[HSE06] monoclinic zirconium oxide [P21/c, monoclinic], N_O-Si_Zr pair, energetically preferred configuration in each charge state (remark: the supercell may bias an open shell's anisotropy; not checked against measurements): change in defect formation energy at +1.5% volumetric strain under hydrostatic deformation, charge state +2, Fermi level at the VBM = -82 meV, formation energy at -2% (001) biaxial strain relative to the unstrained crystal, charge state +2, Fermi level at the valence band maximum = -316 meV, change in defect formation energy at -1% strain under uniaxial stress along [100], charge state +2, Fermi level at the VBM = -63 meV